DFT results

## HfO2 (Pca21), Ti on Hf's site next to interstitial H, charge -3, spin 1, about C1 symmetry, nucleus: Ti with 7 O at 2.18 to 2.41 Å, part of the defect and with the most spin
DD-PBE0 on HSE06 geometries results
remark: the electron may be partly the host's own
site spin magnetisation (Voronoi-cell integration): 1.665 electrons

## amorphous indium gallium zinc oxide with an atomic ratio of In:Ga:Zn = 1:3:2, Ga atom (with a share of the trapped electrons; neighbours O at 1.87, 1.94 and 1.98 Å; nearest metal In at 2.69 Å; 2.42 Å from the defect) at interstitial H (charge -1; as a hydroxyl; nearest metals Ga at 2.4 Å, Ga at 2.7 Å, Ga at 2.7 Å, Zn at 2.7 Å and Zn at 2.7 Å)
DFT-r2SCAN results
remark: such values missed their lab check; a learned potential made the glass; metals trap two of the electrons, and in HSE06 such forms are almost never as stable as charge +1; includes a lasting rearrangement of the glass
⁷¹Ga quadrupole coupling C_Q (eQV_zz/h): -30.7 MHz
quadrupolar asymmetry parameter η_Q: 0.32

## cubic diamond (C), complex formed by beryllium on a lattice site and sulfur on a lattice site, lowest formation energy configuration for each q
DFT-HSE06 results
lowest principal value of the force dipole tensor at defect charge q = 0 (positive when it dilates the crystal): 23.8 eV
middle principal value of the elastic dipole tensor P_ij at q = 0 (positive = expands the crystal): 32.5 eV
largest eigenvalue of the defect force-dipole tensor at charge 0 (positive when the defect expands the lattice): 32.5 eV

## B4 ZnO, antimony dopant on a zinc site, μ_tot(q = +3) = 0 μB, μ_tot(q = +2) = 1 μB, q = +2 in a metastable atomic configuration
DD-r²SCAN results
remark: one charge is never the lowest (negative U); such barriers missed their lab check, and real ones can be far lower
classical activation energy for hole capture at charge +2, from the CC diagram: 0.26 eV

## (0001) surface of β-Si3N4 with NH2 and NH coverages of 6.0 and 6.0 nm⁻², C atom (in C2CoNO3; bonded to O and Co; one of 2 alike) of the adsorbed product of the step Co(CO)3(NO) → Co(CO)2(NO)* + CO, coverage 0.67 × 10¹⁴ cm⁻²
HSE06 ΔSCF on r²SCAN+rVV10 geometries results
remark: its lab check passed, but had no case like this; the product may have lower forms; less sure, as electrons probably drifted into a level that the hole pulls down
binding energy E_b of the carbon 1s level with respect to the vacuum level of the surface without adsorbates (calibrated to one measured line): 291.47 eV

## the reaction Al(C2H5)Cl2* → Al(C2H5)Cl* + Cl* on Al/Cu-terminated θ-CuAl2(101)
RPBE//rev-vdW-DF2 results
barrier height from the adsorbed reactant to the transition state: 0.04 eV
E_TS relative to the gas-phase reactant: -0.50 eV

## amorphous indium gallium zinc oxide with an atomic ratio of In:Ga:Zn = 1:1:2, O atom (bonded to 2 Ga and 1 Zn; 3.97 Å from the defect) at interstitial H (charge +1; as a hydroxyl; nearest metals Zn at 2.3 Å, Zn at 2.4 Å, Ga at 2.8 Å, Zn at 3.1 Å and Ga at 3.2 Å)
DFT-r2SCAN results
remark: not checked against measurements; a learned potential made the glass; without the cell's charged background, about 0.2 eV higher per unit of positive charge; with the core hole its sign may differ
initial-state O 1s binding energy relative to the average for oxygen in the defect-free film: 0.52 eV
ΔE_B(O 1s, initial state) with respect to the same site in the defect-free cell: -0.04 eV

## zinc-blende SiGe (F-43m), Ni on Si's site, an ordered alloy, charge -1, spin 1/2, about Cs symmetry, nucleus: Si with 4 Ge at 2.39 to 2.41 Å, 3.94 Å from the atom with the most spin, mean of 2 alike
DFT-HSE06 results
remark: not the lowest state that a search found; not HSE06's ground state; the isotropic part lacks core polarization
²⁹Si isotropic hf coupling (A_xx + A_yy + A_zz)/3: -27.7 MHz
A_dip(²⁹Si) (A∥ = A_iso + 2A_dip): -3.03 MHz

## reaction Ir(C2H4)2(Cp)* → Ir(C2H4)(Cp)* + C2H4* on Ir(111) precovered with 5.0 O per nm², 1.61 nm² surface supercell
harmonic transition-state theory on optB88-vdW//rev-vdW-DF2 results
remark: the same calculation in rev-vdW-DF2 missed its lab check on clean surfaces' barriers; any barrier to entering the layer is left out; may be too fast, as any rise to the separated fragments isn't counted
log10 of the reactive uptake coefficient at 300 °C, excluding site blocking by the layer: -4.4

## reaction Ru(PhEt)(chd)* → Ru(PhEt)* + chd* on Ru(10-15) precovered with 1.2 PhEt per nm², 1.69 nm² cell, PhEt: ethylbenzene, chd: 1,3-cyclohexadiene
harmonic transition-state theory on rev-vdW-DF2 results
remark: this method missed its lab check on clean surfaces' barriers; an adsorbate's ring lies on the surface, and has nearly left its metal; close to its periodic image, so may depend on the cell's size; may be too fast, as any rise to the separated fragments isn't counted
log10 k_fwd (s⁻¹) at 200 °C: 7.4
log10 k_fwd (s⁻¹) at 300 °C: 8.4
log10 k_fwd (s⁻¹) at 400 °C: 9.0

## 4H-SiC, complex formed by a sulfur dopant on a carbon site and the silicon vacancy, Si_h–C_k site pair, total magnetization 1 μ_B (q = +1) and 2 μ_B (q = 0)
HISS results
remark: the spin is unsure; may be a broken-symmetry spin state; such values missed their lab check
Franck–Condon energy E_FC in final charge state +1, from the ground-state geometry of initial charge state 0: 0.48 eV
S_HR in charge state +1, from the geometry of charge state 0: 7.1
effective phonon frequency ħΩ for charge state +1 in the +1/0 configuration coordinate diagram: 62 meV
Franck–Condon energy E_FC in final charge state 0, from the ground-state geometry of initial charge state +1: 0.42 eV
S_HR in charge state 0, from the geometry of charge state +1: 6.2
effective phonon frequency ħΩ for charge state 0 in the +1/0 configuration coordinate diagram: 60 meV

## SiMe3Cl adsorbed on GaAs(110), with one OH on each top Ga and one H on each top As, non-dissociative adsorption, θ = 0.74 nm⁻²
r²SCAN+rVV10 results
remark: the surface is metastable, as it has a lower form; at best metastable, as a reacted form is lower in r2SCAN+rVV10
adsorbate charge state from Bader charge analysis (net charge, electron gain negative): 0.01 e
adsorbate-induced shift of the vacuum level: -0.25 eV

## wurtzite AlN (P63mc), Sc on Al's site next to Sc on Al's site, in its lowest form at each charge
DD-r²SCAN results
remark: not checked against measurements
lowest principal value of the force dipole tensor at defect charge q = 0 (positive when it dilates the crystal): 12.6 eV
middle principal value of the elastic dipole tensor P_ij at q = 0 (positive = expands the crystal): 23.0 eV
largest eigenvalue of the defect force-dipole tensor at charge 0 (positive when the defect expands the lattice): 23.5 eV

## amorphous indium gallium zinc oxide with an atomic ratio of In:Ga:Zn = 3:2:1, In atom (bonded to 5 O and 1 H; to 5 O without the defect; 2.17 Å from the defect) at interstitial H (charge -1; as H on metal; nearest metals In at 1.9 Å, In at 2.2 Å, In at 2.7 Å, In at 2.8 Å and Ga at 2.9 Å)
DFT-r2SCAN results
remark: not checked against measurements; a learned potential made the glass; usually not the lowest form at this charge; without the cell's charged background, about 0.2 eV higher per unit of positive charge; with the core hole its sign may differ
initial-state In 1s binding energy relative to the average for indium in the defect-free film: 0.22 eV
ΔE_B(In 1s, initial state) with respect to the same site in the defect-free cell: 0.04 eV

## a-In-Zn-O (cation ratio In:Zn = 2:1), O atom (bonded to 3 In and 1 Zn at 2.08 to 2.24 Å), pristine, quenched model 4
LAK on r²SCAN geometries results
remark: such values missed their lab check; a learned potential made the glass
C_Q (e²qQ/h) of ¹⁷O: -3.08 MHz

## substitutional F at the O site in a-InGaZnO with In:Ga:Zn = 4:1:1, at an O position whose bonds to In were 2.12, 2.15, 2.17 and 2.20 Å long before the defect was created
HSE06 (relaxed in HSE06) results
remark: a learned potential made the glass; not checked against measurements; one site in one model
Fermi level, counted upwards from the conduction band minimum, at which the ion takes two electrons and parts into a neutral O vacancy and a distant ion (charge +1): 0.86 eV